We ran WC on HfTiN2 in P4/mmm and found that its mean density of states in a window of roughly ±0.2 eV centred on E_F is 0.392 states/eV per atom and its mean Fermi speed is 7.658 10⁵ m/s.
When NbCu in P-6m2, no. 187 is calculated with GGA-PBEsol, the mean density of states in a window of roughly ±0.2 eV centred on E_F is 0.784 states/eV per atom and the mean Fermi speed is 5.116 10⁵ m/s.
When HfZr2MoN4 in C2/m, no. 12 is calculated with SCAN, the mean density of states in a window of roughly ±0.2 eV centred on E_F is 0.169 states/eV per atom.
We ran GGA-PBE on ZrCr3N4 in Cmmm (remark: doubtful) and found that its mean density of states in a window of roughly ±0.2 eV centred on E_F is 0.383 states/eV per atom and its spin polarization near the Fermi level is 29.14 %.
When an atomically thin sheet of HfTiMoS6 is calculated with GGA-PBE, the mean density of states in a window of roughly ±0.2 eV centred on E_F is 0.460 states/eV per atom, the spin polarization near the Fermi level is 31.52 % and the max. atomic spin moment m_s is 1.124 Bohr magnetons.
When AuBiH4 in Cmmm, no. 65 (at 1 GPa) is calculated with LAK, the mean density of states in a window of roughly ±0.2 eV centred on E_F is 0.190 states/eV per atom.
When PtAs2 in Pnnm, no. 58 (at the lattice parameters of NiAs2) is calculated with r²SCAN, the mean density of states in a window of roughly ±0.2 eV centred on E_F is 0.067 states/eV per atom.
When Co2Ag2AlAs in P3m1, no. 156 (+1.5% uniaxial deformation along [0001]) is calculated with GGA-PBE, the mean density of states in a window of roughly ±0.2 eV centred on E_F is 0.727 states/eV per atom, the energy difference ΔE with respect to the unstrained lattice is 0.738 meV per atom and the uniaxial stress (tension positive) is 0.739 GPa.
When NiAuAl in I-4m2 is calculated with GGA-PBE, the mean density of states in a window of roughly ±0.2 eV centred on E_F is 0.572 states/eV per atom and the mean Fermi speed is 6.363 10⁵ m/s.
We ran GGA-PBE on CuPdNiSn in F-43m, no. 216 (at the lattice parameters of CuPdNiGa) and found that its mean density of states in a window of roughly ±0.2 eV centred on E_F is 0.429 states/eV per atom, its mean Fermi speed is 7.881 10⁵ m/s and its max. atomic spin moment m_s is 0.000 Bohr magnetons.
We ran r²SCAN on CaIn2Sn in P4/mmm, no. 123 and found that its mean density of states in a window of roughly ±0.2 eV centred on E_F is 0.458 states/eV per atom.
We ran GGA-PBE on RuCoTiSi6 in Imm2, no. 44 (remark: doubtful) and found that its mean density of states in a window of roughly ±0.2 eV centred on E_F is 0.255 states/eV per atom.
We ran GGA-PBEsol on In2GaS3 in Immm, no. 71 (under biaxial strain of +1.5% in the (001) plane, other dimensions fixed) and found that its mean density of states in a window of roughly ±0.2 eV centred on E_F is 0.311 states/eV per atom.
When RuCo3Ni in R3m is calculated with r²SCAN, the mean density of states in a window of roughly ±0.2 eV centred on E_F is 0.997 states/eV per atom, the spin polarization near the Fermi level is -30.42 % and the max. atomic spin moment m_s is 1.939 Bohr magnetons.
We ran optB88-vdW on Co3Pd in C2/m (-1.5% biaxial strain in the (001) plane) and found that its mean density of states in a window of roughly ±0.2 eV centred on E_F is 1.004 states/eV per atom, its spin polarization near the Fermi level is -73.21 % and its max. atomic spin moment m_s is 1.685 Bohr magnetons.
We ran rev-vdW-DF2 on Ti4Al2CN in P-3m1 and found that its mean density of states in a window of roughly ±0.2 eV centred on E_F is 0.467 states/eV per atom.
When CoPtPd2Si4 in Pm (+2% uniaxial strain along [010]) is calculated with GGA-PBEsol, the mean density of states in a window of roughly ±0.2 eV centred on E_F is 0.252 states/eV per atom, the energy difference ΔE with respect to the unstrained lattice is 1.385 meV per atom and the uniaxial stress (tension positive) is 1.741 GPa.
When an atomically thin sheet of WPI is calculated with WC, the mean density of states in a window of roughly ±0.2 eV centred on E_F is 0.582 states/eV per atom.
When IrPdSi2 in Pmn21, no. 31 ((001) plane strained biaxially by -3%) is calculated with GGA-PBE, the mean density of states in a window of roughly ±0.2 eV centred on E_F is 0.196 states/eV per atom, the energy difference ΔE with respect to the unstrained lattice is 28.55 meV per atom and the average of the two in-plane principal stresses (tension taken as positive) is -10.70 GPa.
When ordered W1.5Mo0.5Ru in Amm2, no. 38 (at 4 GPa) is calculated with GGA-PBEsol, the mean density of states in a window of roughly ±0.2 eV centred on E_F is 0.810 states/eV per atom.
We ran r²SCAN on Ni2Cu3 in I4/mmm, no. 139 (uniaxial strain ∥ [110]: +3%, transverse dimensions constant) (remark: doubtful) and found that its mean density of states in a window of roughly ±0.2 eV centred on E_F is 0.745 states/eV per atom.
When Ti5Al2C3 MAX phase (under biaxial strain of +3% in the (0001) plane, other dimensions fixed) is calculated with r²SCAN, the mean density of states in a window of roughly ±0.2 eV centred on E_F is 0.281 states/eV per atom.
When Co3Ni3Cd2N2 in Pmmm, no. 47 is calculated with AM05, the mean density of states in a window of roughly ±0.2 eV centred on E_F is 0.884 states/eV per atom, the spin polarization near the Fermi level is -31.64 % and the max. atomic spin moment m_s is 0.915 Bohr magnetons.
We ran SCAN on In2GaAs2P5 in R3m, no. 160 and found that its mean density of states in a window of roughly ±0.2 eV centred on E_F is 0.093 states/eV per atom.
We ran GGA-PBE on TiMoSi4 in Amm2, no. 38 ((001) plane strained biaxially by +2%) and found that its mean density of states in a window of roughly ±0.2 eV centred on E_F is 0.691 states/eV per atom, its energy difference ΔE with respect to the unstrained lattice is 7.471 meV per atom and its average of the two in-plane principal stresses (tension taken as positive) is 3.722 GPa.
We ran GGA-PBEsol on B2 CoAl in Pm-3m and found that its mean density of states in a window of roughly ±0.2 eV centred on E_F is 0.400 states/eV per atom, its mean Fermi speed is 2.930 10⁵ m/s, its Hill-averaged shear modulus G_H is 119.8 GPa, its Hill Young's modulus E_H is 298.6 GPa, its elastic stiffness c11 is 304.6 GPa and its elastic stiffness c12 is 141.2 GPa. Experimentally, CoAl (Pm-3m) has a Young's modulus of 294 GPa (B2).
When Na3N in P6/mmm is calculated with r²SCAN (remark: doubtful), the mean density of states in a window of roughly ±0.2 eV centred on E_F is 0.071 states/eV per atom.
We ran GGA-PBEsol on CsCl-type FeCo and found that its mean density of states in a window of roughly ±0.2 eV centred on E_F is 0.707 states/eV per atom, its mean Fermi speed is 3.478 10⁵ m/s, its spin polarization near the Fermi level is -58.26 % and its max. atomic spin moment m_s is 2.807 Bohr magnetons. Experimentally, it has an ordered moment of 2.9 μB (for Fe, ordered alloy, neutron diffraction and magnetometer).
We ran GGA-PBEsol on τ-MnAl in P4/mmm and found that its mean density of states in a window of roughly ±0.2 eV centred on E_F is 0.538 states/eV per atom, its mean Fermi speed is 4.671 10⁵ m/s, its spin polarization near the Fermi level is -39.24 %, its Hill-averaged shear modulus G_H is 89.62 GPa, its Hill Young's modulus E_H is 223.5 GPa and its elastic stiffness c11 is 309.6 GPa.
When TiSi in Cmmm, no. 65 is calculated with GGA-PBEsol, the mean density of states in a window of roughly ±0.2 eV centred on E_F is 0.570 states/eV per atom and the mean Fermi speed is 4.438 10⁵ m/s.
We ran GGA-PBE on Ni4HgGe in P-6m2, no. 187 and found that its mean density of states in a window of roughly ±0.2 eV centred on E_F is 0.683 states/eV per atom.
We ran RPBE on AuCuSn2 in P-6m2 and found that its mean density of states in a window of roughly ±0.2 eV centred on E_F is 0.355 states/eV per atom.